Relaxed structures from a DFT study of B at the coincidence interface of Cu(111) with Ta-terminated WC-type TaN(0001)

They can include metastable forms and reference structures, such as a clean host or a free molecule. Learned potentials proposed many of the starting structures, and made any amorphous part.

A slab (BCu83N27Ta36), relaxed in r2SCAN with the first 30 atoms held:
147
Lattice="7.5849 4.3791 0 -7.5849 4.3791 0 0 0 36.35" pbc="T T F"
N 2.486 1.462 13.709
N -0.051 2.927 13.709
N 5.006 2.927 13.709
N -2.579 4.377 13.709
N 2.478 4.377 13.709
N 7.534 4.377 13.709
N -0.042 5.842 13.709
N 5.014 5.842 13.709
N 2.478 7.306 13.709
Ta -0.865 1.463 15.178
Ta -3.431 2.9 15.178
Ta 1.625 2.899 15.178
Ta -5.961 4.404 15.178
Ta -0.904 4.404 15.178
Ta 4.153 4.404 15.178
Ta -3.393 5.842 15.178
Ta 1.663 5.842 15.178
Ta -0.903 7.279 15.178
Cu -1.906 1.466 17.493
Cu 0.795 1.462 17.453
Cu -5.442 3.501 17.493
Cu -0.385 3.501 17.493
Cu 4.671 3.501 17.493
Cu -2.908 3.8 17.493
Cu 2.148 3.8 17.493
Cu -4.435 5.845 17.493
Cu -1.733 5.841 17.453
Cu 0.622 5.845 17.493
Cu 3.323 5.841 17.453
Cu -0.38 8.179 17.493
Ta -0.89 1.462 6.5
Ta -3.419 2.922 6.5
Ta 1.638 2.922 6.5
Ta -5.947 4.382 6.5
Ta -0.89 4.382 6.5
Ta 4.166 4.382 6.5
Ta -3.419 5.841 6.5
Ta 1.638 5.841 6.5
Ta -0.89 7.301 6.5
N 2.481 1.462 7.971
N -0.048 2.922 7.971
N 5.009 2.922 7.971
N -2.576 4.382 7.971
N 2.48 4.382 7.971
N 7.537 4.382 7.971
N -0.048 5.842 7.971
N 5.009 5.841 7.971
N 2.481 7.301 7.971
Ta -0.89 1.462 9.386
Ta -3.419 2.922 9.386
Ta 1.638 2.922 9.386
Ta -5.947 4.382 9.386
Ta -0.89 4.382 9.386
Ta 4.166 4.382 9.386
Ta -3.419 5.841 9.386
Ta 1.638 5.841 9.386
Ta -0.89 7.301 9.386
N 2.481 1.462 10.837
N -0.048 2.922 10.837
N 5.009 2.922 10.837
N -2.576 4.382 10.837
N 2.48 4.381 10.837
N 7.537 4.381 10.837
N -0.047 5.842 10.837
N 5.009 5.841 10.837
N 2.481 7.301 10.837
Ta -0.891 1.462 12.284
Ta -3.418 2.922 12.284
Ta 1.638 2.922 12.284
Ta -5.947 4.381 12.284
Ta -0.89 4.381 12.284
Ta 4.166 4.381 12.284
Ta -3.419 5.841 12.284
Ta 1.637 5.841 12.284
Ta -0.89 7.301 12.284
Cu -0.478 0.773 19.57
Cu -4.221 2.916 19.577
Cu -1.735 2.923 19.566
Cu 0.835 2.92 19.567
Cu 3.326 2.929 19.561
Cu -5.547 5.083 19.57
Cu -0.495 5.082 19.57
Cu 4.565 5.085 19.576
Cu -3.012 5.152 19.569
Cu 2.047 5.152 19.574
Cu -1.689 7.299 19.566
Cu 0.8 7.302 19.566
Cu -0.464 2.202 21.633
Cu 2.066 2.196 21.624
Cu -6.786 4.382 21.636
Cu -4.258 4.384 21.632
Cu -1.746 4.383 21.637
Cu 0.791 4.389 21.628
Cu 3.319 4.392 21.644
Cu 5.863 4.388 21.628
Cu -2.988 6.589 21.625
Cu -0.459 6.57 21.633
Cu -2.992 2.187 21.654
Cu 2.069 6.578 21.653
Cu -1.72 1.462 23.708
Cu 0.803 1.471 23.686
Cu -5.51 3.649 23.721
Cu -3.001 3.648 23.721
Cu -0.478 3.659 23.695
Cu 2.057 3.67 23.687
Cu 4.602 3.673 23.688
Cu -1.729 5.849 23.687
Cu 0.797 5.84 23.708
Cu -4.253 5.855 23.666
Cu -0.449 8.036 23.695
Cu 3.33 5.863 23.753
Cu 0.785 2.935 25.739
Cu 3.329 2.962 25.707
Cu -5.512 5.126 25.728
Cu -3.002 5.126 25.73
Cu -1.713 7.312 25.738
Cu -0.433 0.718 25.772
Cu -1.727 2.897 25.777
Cu -0.496 5.1 25.772
Cu 2.061 5.128 25.791
Cu 4.597 5.127 25.79
Cu 0.8 7.277 25.775
Cu -4.254 3.012 25.947
B -4.26 4.765 27.439
Cu 2.062 2.179 27.74
Cu -2.983 6.558 27.742
Cu -0.464 2.146 27.825
Cu -6.581 4.334 27.831
Cu -1.927 4.331 27.831
Cu 0.747 4.335 27.817
Cu 3.332 4.342 27.827
Cu 5.917 4.334 27.816
Cu -0.455 6.525 27.823
Cu -2.997 2.119 27.887
Cu 2.077 6.502 27.888
Cu -4.254 5.541 29.527
Cu 2.066 3.522 29.823
Cu 4.596 3.52 29.823
Cu -0.486 3.557 29.842
Cu -0.436 7.937 29.84
Cu -1.715 1.34 29.881
Cu 0.809 1.362 29.855
Cu -5.515 3.496 29.938
Cu -2.992 3.495 29.937
Cu -1.732 5.741 29.854
Cu 0.793 5.721 29.881
Cu 3.331 5.711 29.922

A slab (BCu84N27Ta36), relaxed in r2SCAN with the first 30 atoms held:
148
Lattice="7.5849 4.3791 0 -7.5849 4.3791 0 0 0 36.35" pbc="T T F"
N 2.486 1.462 13.709
N -0.051 2.927 13.709
N 5.006 2.927 13.709
N -2.579 4.377 13.709
N 2.478 4.377 13.709
N 7.534 4.377 13.709
N -0.042 5.842 13.709
N 5.014 5.842 13.709
N 2.478 7.306 13.709
Ta -0.865 1.463 15.178
Ta -3.431 2.9 15.178
Ta 1.625 2.899 15.178
Ta -5.961 4.404 15.178
Ta -0.904 4.404 15.178
Ta 4.153 4.404 15.178
Ta -3.393 5.842 15.178
Ta 1.663 5.842 15.178
Ta -0.903 7.279 15.178
Cu -1.906 1.466 17.493
Cu 0.795 1.462 17.453
Cu -5.442 3.501 17.493
Cu -0.385 3.501 17.493
Cu 4.671 3.501 17.493
Cu -2.908 3.8 17.493
Cu 2.148 3.8 17.493
Cu -4.435 5.845 17.493
Cu -1.733 5.841 17.453
Cu 0.622 5.845 17.493
Cu 3.323 5.841 17.453
Cu -0.38 8.179 17.493
Ta -0.89 1.462 6.5
Ta -3.419 2.922 6.5
Ta 1.638 2.922 6.5
Ta -5.947 4.382 6.5
Ta -0.89 4.382 6.5
Ta 4.166 4.382 6.5
Ta -3.419 5.841 6.5
Ta 1.638 5.841 6.5
Ta -0.89 7.301 6.5
N 2.481 1.462 7.971
N -0.048 2.922 7.971
N 5.009 2.922 7.971
N -2.576 4.382 7.971
N 2.48 4.382 7.971
N 7.537 4.382 7.971
N -0.048 5.842 7.971
N 5.009 5.842 7.971
N 2.481 7.301 7.971
Ta -0.89 1.462 9.386
Ta -3.419 2.922 9.386
Ta 1.638 2.922 9.386
Ta -5.947 4.382 9.386
Ta -0.89 4.382 9.386
Ta 4.166 4.382 9.386
Ta -3.419 5.841 9.386
Ta 1.638 5.841 9.386
Ta -0.89 7.301 9.386
N 2.481 1.462 10.837
N -0.048 2.922 10.837
N 5.009 2.922 10.837
N -2.576 4.382 10.837
N 2.48 4.381 10.837
N 7.537 4.381 10.837
N -0.047 5.841 10.837
N 5.009 5.841 10.837
N 2.481 7.301 10.837
Ta -0.891 1.462 12.284
Ta -3.418 2.922 12.284
Ta 1.638 2.922 12.284
Ta -5.947 4.381 12.284
Ta -0.89 4.381 12.284
Ta 4.167 4.381 12.284
Ta -3.419 5.841 12.284
Ta 1.637 5.841 12.284
Ta -0.89 7.301 12.284
Cu -0.482 0.771 19.57
Cu -4.221 2.921 19.572
Cu -1.733 2.926 19.563
Cu 0.838 2.918 19.57
Cu 3.327 2.927 19.563
Cu -5.55 5.082 19.571
Cu -0.494 5.083 19.571
Cu 4.565 5.085 19.572
Cu -3.012 5.153 19.576
Cu 2.048 5.153 19.57
Cu -1.693 7.298 19.572
Cu 0.796 7.302 19.564
Cu -2.991 2.197 21.638
Cu -0.463 2.204 21.628
Cu 2.071 2.189 21.632
Cu -6.797 4.379 21.635
Cu -4.264 4.388 21.64
Cu -1.744 4.387 21.64
Cu 0.798 4.388 21.625
Cu 3.323 4.389 21.636
Cu 5.853 4.387 21.633
Cu -2.995 6.586 21.645
Cu -0.467 6.566 21.637
Cu 2.065 6.583 21.638
Cu -1.727 1.473 23.692
Cu 0.804 1.462 23.68
Cu -5.526 3.658 23.713
Cu -3.001 3.669 23.713
Cu -0.467 3.663 23.687
Cu 2.071 3.662 23.684
Cu 4.594 3.667 23.713
Cu -4.255 5.85 23.721
Cu -1.737 5.849 23.713
Cu 0.799 5.846 23.697
Cu 3.333 5.857 23.703
Cu -0.469 8.028 23.698
Cu -0.467 0.725 25.736
Cu 0.81 2.927 25.708
Cu -4.266 2.939 25.784
Cu -1.741 2.941 25.753
Cu 3.328 2.937 25.778
Cu -5.525 5.118 25.78
Cu -2.987 5.116 25.82
Cu -0.478 5.119 25.765
Cu 2.07 5.126 25.753
Cu 4.594 5.132 25.777
Cu -1.738 7.311 25.78
Cu 0.79 7.298 25.774
Cu -0.453 2.179 27.721
Cu -3.007 2.232 27.838
Cu 2.066 2.209 27.825
Cu -6.788 4.381 27.827
Cu 0.81 4.396 27.766
Cu 3.33 4.408 27.836
Cu 5.854 4.423 27.841
Cu -0.491 6.588 27.836
Cu 2.042 6.574 27.842
Cu -4.253 4.4 27.861
Cu -2.992 6.589 27.855
Cu -1.666 4.359 27.958
B 0.084 3.276 29.35
Cu 0.825 1.449 29.906
Cu -1.648 1.675 29.858
Cu -5.563 3.64 29.883
Cu 2.046 3.691 29.904
Cu 4.591 3.755 29.879
Cu 0.705 5.792 29.879
Cu -4.278 5.894 29.896
Cu 3.326 5.884 29.874
Cu -1.806 5.957 29.941
Cu -0.48 8.072 29.873
Cu -3.08 3.728 29.953
Cu -0.821 3.957 30.881

A slab (BCu84N27Ta36), relaxed in r2SCAN with the first 30 atoms held:
148
Lattice="7.5849 4.3791 0 -7.5849 4.3791 0 0 0 36.35" pbc="T T F"
N 2.486 1.462 13.709
N -0.051 2.927 13.709
N 5.006 2.927 13.709
N -2.579 4.377 13.709
N 2.478 4.377 13.709
N 7.534 4.377 13.709
N -0.042 5.842 13.709
N 5.014 5.842 13.709
N 2.478 7.306 13.709
Ta -0.865 1.463 15.178
Ta -3.431 2.9 15.178
Ta 1.625 2.899 15.178
Ta -5.961 4.404 15.178
Ta -0.904 4.404 15.178
Ta 4.153 4.404 15.178
Ta -3.393 5.842 15.178
Ta 1.663 5.842 15.178
Ta -0.903 7.279 15.178
Cu -1.906 1.466 17.493
Cu 0.795 1.462 17.453
Cu -5.442 3.501 17.493
Cu -0.385 3.501 17.493
Cu 4.671 3.501 17.493
Cu -2.908 3.8 17.493
Cu 2.148 3.8 17.493
Cu -4.435 5.845 17.493
Cu -1.733 5.841 17.453
Cu 0.622 5.845 17.493
Cu 3.323 5.841 17.453
Cu -0.38 8.179 17.493
Ta -0.89 1.462 6.5
Ta -3.419 2.922 6.5
Ta 1.638 2.922 6.5
Ta -5.947 4.382 6.5
Ta -0.89 4.382 6.5
Ta 4.166 4.382 6.5
Ta -3.419 5.841 6.5
Ta 1.638 5.841 6.5
Ta -0.89 7.301 6.5
N 2.481 1.462 7.971
N -0.048 2.922 7.971
N 5.009 2.922 7.971
N -2.576 4.382 7.971
N 2.48 4.382 7.971
N 7.537 4.382 7.971
N -0.048 5.842 7.971
N 5.009 5.842 7.971
N 2.48 7.301 7.971
Ta -0.891 1.462 9.386
Ta -3.419 2.922 9.386
Ta 1.638 2.922 9.386
Ta -5.947 4.382 9.386
Ta -0.89 4.382 9.386
Ta 4.166 4.382 9.386
Ta -3.419 5.841 9.386
Ta 1.638 5.841 9.386
Ta -0.89 7.301 9.386
N 2.481 1.462 10.837
N -0.048 2.922 10.837
N 5.009 2.922 10.837
N -2.576 4.382 10.837
N 2.48 4.381 10.837
N 7.537 4.381 10.837
N -0.047 5.842 10.837
N 5.009 5.841 10.837
N 2.481 7.301 10.837
Ta -0.891 1.462 12.284
Ta -3.418 2.922 12.284
Ta 1.638 2.922 12.284
Ta -5.947 4.381 12.284
Ta -0.89 4.381 12.284
Ta 4.166 4.381 12.284
Ta -3.419 5.841 12.284
Ta 1.638 5.841 12.284
Ta -0.89 7.301 12.284
Cu -0.48 0.774 19.571
Cu -4.22 2.916 19.572
Cu -1.732 2.926 19.565
Cu 0.836 2.92 19.571
Cu 3.327 2.924 19.562
Cu -5.548 5.08 19.57
Cu -3.01 5.15 19.57
Cu -0.494 5.084 19.577
Cu 4.566 5.083 19.572
Cu 2.046 5.151 19.57
Cu -1.69 7.299 19.57
Cu 0.796 7.302 19.564
Cu -2.989 2.188 21.639
Cu -0.464 2.207 21.637
Cu 2.067 2.187 21.628
Cu -6.795 4.381 21.637
Cu -4.259 4.379 21.629
Cu -1.743 4.384 21.645
Cu 0.794 4.387 21.635
Cu 3.319 4.383 21.631
Cu 5.86 4.389 21.632
Cu -2.986 6.58 21.632
Cu -0.464 6.57 21.645
Cu 2.062 6.576 21.637
Cu -1.721 1.474 23.705
Cu 0.801 1.469 23.691
Cu -5.522 3.646 23.697
Cu -2.997 3.652 23.713
Cu -0.47 3.667 23.712
Cu 2.062 3.657 23.687
Cu 4.603 3.661 23.685
Cu -4.249 5.837 23.68
Cu -1.726 5.846 23.72
Cu 0.795 5.845 23.714
Cu 3.328 5.842 23.698
Cu -0.462 8.04 23.713
Cu 3.341 2.921 25.707
Cu -5.522 5.098 25.734
Cu -0.459 0.746 25.778
Cu -4.263 2.914 25.774
Cu -1.735 2.933 25.784
Cu 0.789 2.935 25.753
Cu -2.994 5.113 25.78
Cu -0.456 5.111 25.82
Cu 2.054 5.112 25.766
Cu 4.599 5.12 25.756
Cu -1.726 7.311 25.78
Cu 0.793 7.306 25.779
Cu 2.079 2.17 27.716
Cu -3.01 2.189 27.842
Cu -0.474 2.225 27.839
Cu -6.783 4.416 27.842
Cu -4.255 4.374 27.826
Cu 3.339 4.389 27.773
Cu 5.861 4.402 27.838
Cu -2.987 6.583 27.827
Cu 2.043 6.581 27.836
Cu -1.72 4.395 27.863
Cu -0.461 6.584 27.855
Cu 0.865 4.352 27.956
B 2.614 3.251 29.35
Cu -1.723 1.499 29.874
Cu 0.893 1.674 29.858
Cu -3.024 3.633 29.883
Cu -5.53 3.687 29.873
Cu 4.574 3.685 29.908
Cu -4.221 5.814 29.907
Cu 3.245 5.797 29.883
Cu -1.741 5.89 29.898
Cu 0.731 5.953 29.937
Cu -0.461 8.129 29.88
Cu -0.541 3.724 29.954
Cu 1.725 3.962 30.877
